Simulation summary

surface reaction MoO<sub>2</sub>Cl<sub>2</sub>(a) → MoO<sub>2</sub>Cl(a) + Cl(a) on the Si termination of tetragonal MoSi<sub>2</sub>(112) in the presence of 8.1 preadsorbed Cl atoms per nm², cell cross-section 1.24 nm^2 / harmonic transition-state theory on r2SCAN+rVV10//rev-vdW-DF2 (remark: the same calculation in rev-vdW-DF2 missed its lab check on clean surfaces' barriers; the layer has a lower arrangement that the search missed; the surface itself rearranges; the layer rearranges into a higher form than its reference, and a lower one may exist; may include a further rebuilding of the surface; no saddle was found on the path; may be too fast, as any rise to the separated fragments isn't counted) / log10 of the unblocked reaction probability per gas-surface encounter at 300 °C (no blocking by the layer) -0.1
one Cu atom on free-standing pristine monolayer 1H-WSe<sub>2</sub>, at 4% biaxial tension / rev-vdW-DF2 on r2SCAN+rVV10 geometries (remark: not checked against measurements) / barrier to cross the sheet from its landing position 1.03 eV
the reaction NH3* + O* → NH2* + OH* on Ru(0001) precovered with 7.9 O per nm², 1.02 nm² cell / harmonic transition-state theory on rev-vdW-DF2 (remark: this method missed its lab check on clean surfaces' barriers; a lower minimum lies just before the saddle; no saddle was found on the path) / log10 k<sub>fwd</sub> (s⁻¹ per site, unit coverages) at 200 °C 3.1 / log10 k<sub>fwd</sub> (s⁻¹ per site, unit coverages) at 300 °C 5.2 / log10 k<sub>fwd</sub> (s⁻¹ per site, unit coverages) at 400 °C 6.6
freestanding (011)-oriented nonpolar Pbcn ZrO<sub>2</sub> thin film with a thickness of 8 cation layers, 3 adsorbed H<sub>2</sub>O per face per 38 Å² surface unit cell, indices based on a 5.0 × 5.6 × 5.2 Å unit cell / PBEsol on r2SCAN+rVV10 geometries (remark: not checked against measurements; the Pbcn crystal isn't quite a minimum; sensitive to the arrangement of H) / absolute electrostatic potential energy difference between the vacuum regions on either side of the slab 0.49 eV
gas-phase reaction HfCl4 + cyclo[NHSiH2NHSiH2] → Hf(NHSiH2NHSiH2Cl)Cl3, second reactant: a molecular model of a silazane ring of two Si; surface modeled: silicon nitride / PW6B95-D3(BJ)//ωB97X-D3(BJ) (remark: not checked against measurements; a structure keeps a stray imaginary mode) / enthalpy of the singlet transition state relative to the separated reactants at 298 K -23.3 kJ/mol
surface-fluorinated bixbyite-type In<sub>2</sub>O<sub>3</sub>(111) with 3.4 F atoms/nm² in bridging positions, etch step *InF + *O + HF(g) + H2O(g) → *InF-F + *O-H + H2O(g) (HF splitting its H-F bond over InF and O, with H2O as the proton's relay), at a site with one In that starts bonded to O at 2.15, O at 2.16, O at 2.20, O at 2.25, O at 2.27 and F at 2.28 Å, 1.78 nm² cell / RPBE//r2SCAN+rVV10 (remark: not checked against measurements; other bonds change too; the path is probably at a poor site; the product isn't quite the equation's) / reaction energy from separated reactants to separated products -0.47 eV / adsorbed product complex energy with respect to the isolated reactants -0.74 eV / energy required to desorb the volatile reaction product 0.26 eV
gas-phase reaction between Si(OCH<sub>3</sub>)<sub>4</sub> and atomic H yielding Si(OCH<sub>2</sub>)(OCH<sub>3</sub>)<sub>3</sub> and H<sub>2</sub> by abstraction / PW6B95-D3(BJ)//ωB97X-D3(BJ) (remark: the same calculation in ωB97M-V missed its lab check on activation energies) / 298 K activation enthalpy for the doublet channel measured from the separated-reactant asymptote 17.4 kJ/mol
CH<sub>3</sub>NHCH* → CH<sub>3</sub>NHC* + H* on Mo(110) / harmonic transition-state theory on optB88-vdW//rev-vdW-DF2 (remark: the same calculation in rev-vdW-DF2 missed its lab check on barriers) / log10 of the forward rate constant in s⁻¹ at 200 °C 10.2 / log10 of the forward rate constant in s⁻¹ at 300 °C 10.8 / log10 of the forward rate constant in s⁻¹ at 400 °C 11.2 / log10 k<sub>b</sub> (s⁻¹ per site, unit coverages) at 300 °C 5.2